First-principles data

- SrGeSe2 [Pmc21]: r²SCAN+rVV10 and r²SCAN maximum longitudinal piezoelectric coefficient e_33* 0.44 C/m², longitudinal d_max 6.2 pC/N, highest shear-mode piezoelectric charge coefficient 13.8 pC/N, abs(d_h) 4.7 pC/N, maximum longitudinal g coefficient 32.7 mV m/N, square of the maximum thickness-mode electromechanical coupling factor 0.9 %
- Nd3OsO7 [Cmcm]: r²SCAN formation energy per atom -2.93 eV per atom
- VF2 [P42/mnm]: r²SCAN+U vanadium phonon band centre 262 cm⁻¹, fluorine phonon band centre 303 cm⁻¹
- phenacite (Be2SiO4), at 300 K: r²SCAN upper cut-off frequency enclosing 50% of the integrated spectral thermal conductivity κ(ω) for 100 nm grains 187 cm⁻¹, upper cut-off frequency enclosing 90% of the integrated spectral thermal conductivity κ(ω) for 100 nm grains 376 cm⁻¹
- PtTe [R-3m]: r²SCAN+rVV10 percent change in lattice parameter a per 1% change in volume 0.15, % change in c per 1% change in cell volume 0.69
- MnNb4O12 [P1], at 300 K: r²SCAN+U median free path of the heat carriers 35 nm, median group velocity of heat-carrying phonons 3.1 km s⁻¹, median τ of heat-carrying phonons 9.2 ps
- K3NaSn3Se8 [P4/nbm]: r²SCAN and r²SCAN+rVV10 static dielectric constant 8.5
- rock-salt LaAs, mobile holes (h⁺): r²SCAN + SOC (remark: The undoped crystal's own electrons and holes change the coefficient by 10 μV/K or more up to 10¹⁹ per cm³ at 300 K, up to 10²⁰ at 600 K and up to 10²⁰ at 900 K, and the second set's often at heavier doping and lower temperature too. Those values, of which some even have their sign reversed, hang on the overlap, and on giving electrons and holes the same relaxation time. r2SCAN can close a real gap. HSE06 gives these bands no gap) Seebeck coefficient S at T = 300 K and doping concentration 1e+18 cm⁻³ -57 μV K⁻¹, Seebeck coefficient S at T = 300 K and doping concentration 1e+19 cm⁻³ -24 μV K⁻¹, Seebeck coefficient S at T = 300 K and doping concentration 1e+20 cm⁻³ 78 μV K⁻¹, Seebeck coefficient S at T = 300 K and doping concentration 1e+21 cm⁻³ 57 μV K⁻¹
- chalcopyrite MgGeAs2, mobile holes (h⁺): r²SCAN + SOC peak τ-scaled power factor σS²/τ at 300 K under the constraint abs(S) ≥ 100 μV K⁻¹ 7.3 ×10¹⁰ W/(m K² s)
- Ba3Fe2PtO9 [P63mc], at 600 K: r²SCAN+U upper cut-off frequency enclosing 50% of the integrated spectral thermal conductivity κ(ω) for 100 nm grains 61 cm⁻¹, upper cut-off frequency enclosing 90% of the integrated spectral thermal conductivity κ(ω) for 100 nm grains 200 cm⁻¹
- L12 TiZn3: r²SCAN √⟨u²⟩ per Cartesian component for Ti at 298 K 0.072 Å, √⟨u²⟩ per Cartesian component for Zn at 298 K 0.088 Å
- SrAlH5 [Pbcm], electron transport: r²SCAN + SOC Seebeck coefficient S at T = 600 K and doping concentration 1e+18 cm⁻³ -556 μV K⁻¹, Seebeck coefficient S at T = 600 K and doping concentration 1e+19 cm⁻³ -358 μV K⁻¹, Seebeck coefficient S at T = 600 K and doping concentration 1e+20 cm⁻³ -173 μV K⁻¹, Seebeck coefficient S at T = 600 K and doping concentration 1e+21 cm⁻³ -54 μV K⁻¹
- AgZnPO4 [P21/c]: r²SCAN silver phonon band centre 83 cm⁻¹, zinc phonon band centre 187 cm⁻¹, phosphorus phonon band centre 630 cm⁻¹, oxygen phonon band centre 501 cm⁻¹
- delafossite SmCuO2, electron transport: HSE maximum S²σ/τ at 300 K 12 ×10¹⁰ W/(m K² s), maximum S²σ/τ at 600 K 31 ×10¹⁰ W/(m K² s), maximum S²σ/τ at 900 K 54 ×10¹⁰ W/(m K² s)
- TlP5 [Pmc21]: r²SCAN NN P–P separation 2.14 Å, first-neighbor distance r(Tl–P) 3.02 Å
- chalcopyrite-type LiPN2, electron transport: HSE06 + SOC maximum S²σ/τ at 300 K 2.8 ×10¹⁰ W/(m K² s), maximum S²σ/τ at 600 K 7.9 ×10¹⁰ W/(m K² s), maximum S²σ/τ at 900 K 14 ×10¹⁰ W/(m K² s)